First-principles data

We ran r2SCAN+rVV10 on a single molybdenum adatom on Cu(100) whose surface layer is a quarter Zr (remark: the adatom is metastable, as it's lower once it enters or rearranges the surface; functionals disagree on its spin; the added element's arrangement is assumed) and found that its shortest distance to an Zr atom at the most stable adsorption site is 2.29 Å, its vertical distance above the outermost atom of the clean surface, at the minimum-energy site is 1.22 Å, its q_Bader at the most stable adsorption site is -0.11 e and its abs(ms) of the adatom from Hirshfeld partitioning, lowest-energy adsorption site is 1.05 μ_B.